compound, symmetry, functional, V/N [Å³ per atom]
Ba2AlTaO6, P4/mmm, r²SCAN, 13
AlInPSb, #25, r²SCAN, 27